Compound; Symmetry; Case; Functional; Remark; Result
alpha-quartz SiO2; -; N incorporated on the O sublattice adjacent to Cu in an interstitial position, charge -1, spin 1/2, about C1 symmetry, nucleus: Cu with 1 N at 1.90 Å, 1 Si at 2.31 Å and 1 O at 2.36 Å, part of the defect and with the most spin; PBEsol on HSE06 geometries; "not checked against measurements; this charge is never the stable one"; quadrupole coupling eQVzz/h of ⁶³Cu 52.5 MHz
HfZrO4; Pc; Cu on Hf's site, polar orthorhombic phase, Hf and Zr in alternate (001) planes, charge -2, spin 1/2, about C1 symmetry, nucleus: Cu with 5 O at 1.99 to 2.21 Å, part of the defect and with the most spin; DD-PBE0 on HSE06 geometries; not checked against measurements; quadrupole coupling eQVzz/h of ⁶³Cu 121 MHz
tetragonal SrTiO3; -; Cu incorporated on the Ti sublattice, charge -1, spin 1, about C1 symmetry, nucleus: Cu with 6 O at 1.97 to 2.00 Å, part of the defect and with the most spin; HSE06; "not checked against measurements; some of the distortion may be the host's own"; "quadrupole coupling eQVzz/h of ⁶³Cu 1.38 MHz; field-gradient asymmetry η 0.29"
wurtzite ZnO; P63mc, No. 186; Cu incorporated on the Zn sublattice, charge +1, spin 1, about C1 symmetry, nucleus: Cu with 4 O at 1.88 to 1.91 Å, part of the defect and with the most spin; PBEsol on HSE06 geometries; "not checked against measurements; the sign means little, as η is near 1"; quadrupole coupling eQVzz/h of ⁶³Cu -50.8 MHz
c-Si; -; Cu substitutional, charge 0, spin 1/2, about Cs symmetry, nucleus: Cu with 4 Si at 2.28 to 2.37 Å, part of the defect, 2.37 Å from the atom with the most spin; r2SCAN on HSE06 geometries; "not checked against measurements; not the lowest state that a search found; not HSE06's ground state; may be spin-contaminated; sensitive to the k-mesh; rough, as it's sensitive to the k-mesh"; quadrupole coupling eQVzz/h of ⁶³Cu 44.8 MHz
alpha-Al2O3; R-3c; Cu on Al's site, charge -1, spin 1/2, about C1 symmetry, nucleus: Cu with 6 O at 1.92 to 2.16 Å, part of the defect and with the most spin; PBEsol on HSE06 geometries; not checked against measurements; quadrupole coupling eQVzz/h of ⁶³Cu -113 MHz